Computed values

HSE run on monoclinic ZrO2 [P21/c], Mg on Zr's site next to Si on Zr's site, charge -1, spin 1/2, about C1 symmetry, nucleus: O with 3 Zr at 2.09 to 2.17 Å, 2.71 Å from the atom with the most spin (remark: this charge is never the stable one) finished: atomic p spin population ρ_p (PAW sphere) = 0.032 electrons
HSE run on theta-aluminum oxide, vacancy–N defect pair (VAl–NO), charge -2, spin 1, on the Al site with 4 O at a mean 1.77 Å and the O site with 3 Al at a mean 1.83 Å, about Cs symmetry, nucleus: N with 2 Al at 1.93 Å, part of the defect and with the most spin finished: atomic p spin population ρ_p (PAW sphere) = 1.139 electrons